Simulation summary

Formula  Case  Method  Energy relative to the unstrained cell [meV/atom]  Mean in-plane stress, positive in tension [GPa]
CuPt-type InGaAs2  (0001) plane strained biaxially by +2.4%  GGA-PBEsol  10.73  2.784